Computed values

formula; symmetry; system; theory; remark; result
a-HfO2/a-SiO2 stack; -; "Hf atom (bonded to 5 O at 1.95 to 2.12 Å; 4.5 Å from the defect's centre; 1.3 Å into the amorphous HfO2 from the interface) at an O vacancy with added H (charge +3; 0.9 Å into the amorphous HfO2 from the interface) in a stack"; HSE06 ΔSCF; "atoms' shifts narrowly missed their lab check; one small model of the interface; includes a wider rearrangement of the stack; atoms move off their sites; the passivant doesn't stay bonded at the defect; the frozen core made Hf's shifts 21% too large in test molecules"; Hf 4f binding energy shift with respect to the same atom without the defect 1.21 eV
monoclinic HfO2; P21/c; Lu on Hf's site, charge -1, atom: Hf with 7 O at 2.03 to 2.25 Å, 3.3 Å from the defect; r2SCAN ΔSCF; "such values missed their lab check, which had only other elements; the frozen core may make Hf's shifts 10 to 20% too large"; "Hf 4f core-level shift relative to the perfect crystal -0.30 eV; Hf 4f BE shift due to initial-state effects, relative to the perfect lattice -0.30 eV; screening contribution to the Hf 4f binding-energy shift with respect to the pristine crystal 0.00 eV"